First-principles data

## cubic Cu (Fm-3m), substitutional Ru-Ti pair (both on Cu sites), 108-site supercell, 4.40 Å apart, on lattice sites 4.37 Å apart, sharing 2 host neighbours
r²SCAN results
change in total relaxation volume on association of the two defects: -0.1 Å^3
largest shift in position of any host atom: 0.05 Å
Ru Bader charge: -0.25 e
shortest Ru-Cu interatomic distance: 2.55 Å
displacement of Ru from the ideal lattice site: 0.01 Å
Ti Bader charge: 1.39 e

## orthorhombic NiSi (Pnma), C-O pair (both atoms off-center substitutionals on Ni sites), MnP type structure, 96-site supercell, 2.59 Å apart, on lattice sites 3.85 Å apart, sharing 2 host neighbours, C beside 4 Si and 1 Ni, O beside 3 Si
r²SCAN results
change in total relaxation volume on association of the two defects: 1.8 Å^3
largest shift in position of any host atom: 0.58 Å
C Bader charge: -2.57 e
shortest C-Si interatomic distance: 1.88 Å
displacement of C from the ideal lattice site: 0.93 Å
O Bader charge: -1.74 e

## Ru (P63/mmc), Ti-O pair (Ti on Ru's site and interstitial O), 96-site supercell, 1.83 Å apart, sharing no host neighbours, O beside 3 Ru
r²SCAN results
change in total relaxation volume on association of the two defects: -1.0 Å^3
largest shift in position of any host atom: 0.21 Å
Ti Bader charge: 1.50 e
shortest Ti-Ru interatomic distance: 2.45 Å
displacement of Ti from the ideal lattice site: 0.37 Å
O Bader charge: -1.03 e

## Mo (Im-3m), O-O pair (interstitial O), 108-site supercell, 2.53 Å apart, sharing 1 host neighbour, each O beside 5 Mo
r²SCAN results
change in total relaxation volume on association of the two defects: -0.1 Å^3
largest shift in position of any host atom: 0.42 Å
Bader charge on O (lower of 2 distinct values): -1.25 e
Bader charge on O (higher of 2 distinct values): -1.24 e
shortest O-Mo interatomic distance, lower of 2 distinct values: 1.94 Å
longer of the 2 distinct O–Mo nearest-neighbour distances: 1.97 Å